First-principles data

compound; system; theory; minimum nonbonded Mo(ads)···C(surf) distance [Å]; largest change in d(Mo–O) from the free to the adsorbed molecule [Å]; largest change in d(Mo–Cl) from the free to the adsorbed molecule [Å]
graphite(0001) surface with MoO2Cl2 adsorbed; coverage 0.77 per nm², intact; r2SCAN+rVV10; 3.85; 0.005; 0.005